Calculations on Cs2CdSi (Cmcm) with PBE0-1/3 yield a computed minimum direct band gap of 1.453 eV.
With r2SCAN+SOC, we obtain for triclinic Cs₄In₄As₃P (P1) a computed minimum direct band gap of 1.161 eV.
With PBE0-1/3, we obtain for hexagonal LiBa₂CuSb₂ (P-6m2) a computed minimum direct band gap of 2.132 eV.
Calculations on monoclinic NaBiHf₂O₆ (C2/m) (cell parameters taken from NaBiTi₂O₆) with ωB97X yield a computed minimum direct band gap of 8.488 eV.
Calculations on trigonal HfTi₂S₂Se₄ (P3m1) (cell parameters taken from HfZr₂S₂Se₄) with r2SCAN+D3(BJ) yield a computed minimum direct band gap of 0.304 eV.
Calculations on ramsdellite TiO2 (Pnma) (+2.4% uniaxial strain along [001], other dimensions held) with HSE06 yield a computed minimum direct band gap of 4.249 eV, an elastic strain energy of 2.402 meV/atom and a uniaxial stress σ (positive in tension) of 2.837 GPa. When unstrained TiO2 (anatase, I41/amd) is measured, the smallest direct gap is 3.5 eV.
With GGA-PBEsol, we obtain for KRhSe2 (R-3m) (-1% uniaxial strain along [0001]) a computed minimum direct band gap of 0.898 eV.
With AM05, we obtain for hexagonal Bi₂Si₃O₉ (P6₃/m) (+2.4% uniaxial deformation along [1-100]) a computed minimum direct band gap of 3.566 eV.
With DD-r2SCANH, we obtain for triclinic C₄H₆N₄O₃S₂ (P-1) a computed minimum direct band gap of 6.206 eV.
With HSE06, we obtain for cubic H₈N₂ClF (F-43m) (pressurized to 2.5 GPa) a computed minimum direct band gap of 7.525 eV.
With HSE06+D3(BJ), we obtain for Hf2Ti2SnS10 (C2/m) (+0.8% biaxial strain in the (100) plane) a computed minimum direct band gap of 1.531 eV.
With HSE06, we obtain for monoclinic CsRbAgAs (P2₁/m) a computed minimum direct band gap of 1.666 eV and a hole effective mass (harmonic mean over directions) of 1.755 m_e.